With PBEsol, we obtain for an iron dopant on a titanium site (FeTi) in D019 trititanium aluminide (1 in 18) a substitution energy of 0.62 eV.

With PBEsol, we obtain for a tin dopant on a phosphorus site (SnP) in montebrasite (LiHAlPO5) (1 in 4) a substitution energy of 6.99 eV.

Calculations on a germanium dopant on an indium site (GeIn) in Co4InSe8 (F-43m, cubic) (1 in 4) with HSE06 yield a substitution energy of 0.18 eV.

Calculations on a gold dopant on a copper site (AuCu) (6-fold site) in Ni3Cu3S8 (R-3m, rhombohedral) (1 in 6) with optPBE-vdW (remark: doubtful: it includes the strain energy of another functional's geometry) yield a substitution energy of 0.69 eV.

Calculations on Si substituting for Ge in Ti3Ge (I4/mmm) (1 in 9) with PBEsol yield a substitution energy of -0.12 eV.

Calculations on Sn substituting for Al (site 1 of 4) in Ga2Al2NP3 (Pm) (1 in 8) with r²SCAN yield a substitution energy of 2.41 eV.

With r²SCAN, we obtain for Ge substituting for In in HfCoPtIn (R3m) (1 in 8) a substitution energy of 0.44 eV.

With HSE06, we obtain for a ruthenium dopant on a magnesium site (RuMg) in MgMoN2 (P6_3/mmc, hexagonal) (1 in 8) (remark: doubtful: it includes the strain energy of another functional's geometry) a substitution energy of 4.27 eV.

With LDA, we obtain for an arsenic dopant on a sulfur site (AsS) (site 4 of 5) in Zr2Sn2S5Se3 (P3m1, trigonal) (1 in 20) (remark: doubtful: it includes the strain energy of another functional's geometry) a substitution energy of 2.69 eV.

With PET-OMat-S (machine-learned potential), we obtain for a gold dopant on a palladium site (AuPd) in C11b Ti2Pd (1 in 9) a substitution energy of 0.37 eV.

With vdW-DF-C09, we obtain for an indium dopant on a zinc site (InZn) (next to 4 Ir and 6 Zn) in LaIr4Zn8 (C2/m, monoclinic) (1 in 16) (remark: doubtful: it includes the strain energy of another functional's geometry) a substitution energy of 0.59 eV.

With r²SCAN, we obtain for Ni substituting for Co in La3Co2Sn7 (P2/m) (1 in 4) a substitution energy of -0.66 eV.

With BEEF-vdW, we obtain for an indium dopant on an aluminum site (InAl) in NbIrCuAl (F-43m, cubic) (1 in 8) a substitution energy of 1.24 eV.

With LDA, we obtain for a platinum dopant on an iridium site (PtIr) in NaPbIrH6 (F-43m, cubic) (1 in 4) (remark: doubtful: it includes the strain energy of another functional's geometry) a substitution energy of 1.21 eV.

Calculations on a sulfur dopant on an oxygen site (SO) (4-fold site) in calcium metagermanate perovskite (Pnma, orthorhombic) (1 in 24) with r²SCAN yield a substitution energy of 4.82 eV.

Calculations on a chromium dopant on a vanadium site (Cr_V) in VSnS2Se2 (P-3m1, trigonal) (1 in 4) with SevenNet-l3i5 (machine-learned potential) (remark: doubtful: it includes the strain energy of another functional's geometry) yield a substitution energy of 0.47 eV.

Calculations on a gallium dopant on a cadmium site (GaCd) (next to 1 S and 3 Se) in MgCd5S2Se4 (R3, rhombohedral) (1 in 10) with PET-OMat-S (machine-learned potential) yield a substitution energy of 0.64 eV.

Calculations on a zinc dopant on a lithium site (ZnLi) in lithium chloride (F-43m, cubic) (1 in 27) with r²SCAN+rVV10 yield a substitution energy of 4.09 eV.

Calculations on a mercury dopant on a sodium site (HgNa) in Cs2NaLi3As2 (Pm, monoclinic) (1 in 4) with LDA (remark: doubtful: it includes the strain energy of another functional's geometry) yield a substitution energy of 0.50 eV.

With HSE06, we obtain for an iodine dopant on a tellurium site (ITe) (site 1 of 2) in Sc6As2Te3Se (P-1, triclinic) (1 in 9) a substitution energy of 1.10 eV.

With PBEsol, we obtain for a manganese dopant on a nickel site (Mn_Ni) in V6IrNi (Pm-3, cubic) (1 in 4) a substitution energy of -0.21 eV.

Calculations on a platinum dopant on an iridium site (Pt_Ir) in V2Ru3Ir3 (P-6m2, hexagonal) (1 in 9) with HSE06 yield a substitution energy of -0.12 eV.

With MACE-MPA-0 (machine-learned potential), we obtain for an arsenic dopant on a silicon site (AsSi) in WTi2C2Si (P6_3/mmc, hexagonal) (1 in 8) a substitution energy of -0.27 eV.

With SG4, we obtain for a phosphorus dopant on an antimony site (PSb) (site 1 of 2) in FrRbSb3 (Fmmm, orthorhombic) (1 in 18) (remark: doubtful: it relaxed to a cell whose proportions differ from the given one's by over 8%) a substitution energy of 0.07 eV.

With HSE06, we obtain for a phosphorus dopant on a tellurium site (PTe) (next to 2 Cu) in YCuTe2 (P2/m, monoclinic) (1 in 16) a substitution energy of 1.14 eV.

With r²SCAN, we obtain for a fluorine dopant on a boron site (FB) in MoAlB4 (Immm, orthorhombic) (1 in 16) a substitution energy of 0.31 eV.

With r²SCAN, we obtain for a tungsten dopant on a niobium site (WNb) in TaNbRu4Rh2 (P4/mmm, tetragonal) (1 in 4) a substitution energy of 0.67 eV.

Calculations on a cadmium dopant on a gold site (CdAu) in Zr2AuAg (I4/mmm, tetragonal) (1 in 8) with PBEsol yield a substitution energy of 0.84 eV.

With vdW-DF-C09, we obtain for a bismuth dopant on a lead site (BiPb) (site 2 of 2) in LiIrPb2O6 (R3, rhombohedral) (1 in 8) (remark: doubtful: it includes the strain energy of another functional's geometry) a substitution energy of -0.50 eV.

With PET-MAD-S 1.6 (machine-learned potential), we obtain for a titanium dopant on a lanthanum site (TiLa) in anti-ThCr2Si2-type La2BiO2 (1 in 10) a substitution energy of 2.37 eV.

With PBEsol, we obtain for Ge substituting for Ga (site 2 of 2) in InGa4As2Sb3 (F222) (1 in 12) a substitution energy of 0.93 eV.

With LDA, we obtain for a germanium dopant on a gallium site (GeGa) in AgZnGa (P3m1, trigonal) (1 in 9) (remark: doubtful: it includes the strain energy of another functional's geometry) a substitution energy of 0.41 eV.